Calculated properties

Within r2SCAN, a neutral O vacancy (site 3 of 4) in BaNpP2O8 (C2/c) (48-atom cell, from the pure elements) (remark: doubtful: it includes the strain energy of another functional's geometry) is found to have an energy of formation of 4.98 eV.

Fe₅Pt₂PdNi₂ (P4mm, #99) was studied in r2SCAN, where its density of electronic states g(E) within roughly 0.4 eV on either side of the Fermi level equals 0.694 states/eV per atom, its spin polarisation near the Fermi level equals -59.64 % and its maximum local spin moment equals 3.184 μ_B.